Formula & System & Functional & Remark & Atoms-in-molecules (AIM) charge on the Ge undergoing attack [e] & Bader charge q(Ge) of the leaving atom [e] & Bader charge of the molecule-derived Cl [e] & Bader charge q(H) of the transferred atom [e] \\
\hline
GeSe in the amorphous state & reaction Ge-Ge + HCl → Ge-Cl + H-Ge of one molecule with one Ge-Ge bond, typical 2.47 Å Ge–Ge bond, attacked Ge bonded to 2 Se and 2 Ge, leaving Ge to 2 Se and 2 Ge at angles 91°, 102°, 151° to the bond, in the product & r²SCAN+rVV10 & a learned potential made the glass & 0.86 & 0.83 & -0.60 & -0.33 \\